Calculated properties

We ran r2SCAN+rVV10 on CsNbWO5F2 (space group P1) and found that its formation energy is -2.84 eV per atom.